DFT results

1. KAlSeTe (space group I212121), +2.4% uniaxial strain along [010]: r2SCAN unit-cell edge length a 7.297 angstrom, lattice parameter b 7.810 angstrom, unit cell dimension c 9.222 angstrom, D_calc 3.446 g/cm³, mean NN distance 2.708 angstrom, min. Te–1NN distance 2.634 angstrom
2. MgZn3S2Se2 (space group R3m): AM05 E_form -0.84 eV atom⁻¹